First-principles data

Crystal; Symmetry; Theory; Result; measured
K2Cu(CO3)2; #12; r2SCAN; "ρ 2.89 g/cm^3; energy above the convex hull of competing phases 18 meV atom⁻¹; cohesive energy E_c 5.04 eV per atom"; K2Cu(CO3)2 (Fdd2): density = 2.79 g/cm³ (single crystal)
Li3AlF6; #146; PBE0; magnetic moment 0.00 μB/atom; -
bracewellite (CrO(OH)); -; r²SCAN+rVV10; magnetic moment 0.00 μB/atom; -
ordered Zr0.5Ti0.5Fe2; #164; r2SCAN; E_form -0.20 eV per atom; -
AcCuO3; #221; r2SCAN; "ρ 9.38 g/cm^3; energy above the convex hull of competing phases -76 meV atom⁻¹; cohesive energy E_c 5.47 eV per atom; electronic DOS g(E_F) 0.07 per eV per atom"; -
GaSe; #58; PBE; E_form -0.51 eV per atom; GaSe (phase not stated): formation enthalpy = -146.4 kJ/mol (298 K)
KMnCl3; Pnma; PBE; magnetic moment 0.00 μB/atom; -
Sr2MnTcO6; Fm-3m; r2SCAN; magnetic moment 0.01 μB/atom; -
La2Rh15In2; #166; r2SCAN; V/N 16.6 Å³ per atom; -
Ba3MnFeO5(OH)2; P1; r²SCAN+rVV10; "ρ 5.81 g/cm^3; energy above the convex hull of competing phases 7 meV atom⁻¹; cohesive energy E_c 5.15 eV per atom; electronic DOS g(E_F) 0.10 per eV per atom"; -
NaTbCl4; #2; vdW-DF-cx; "ρ 3.61 g/cm^3; energy above the convex hull of competing phases 8 meV atom⁻¹"; -
KCuCl2; #122; PBE; magnetic moment 0.00 μB/atom; -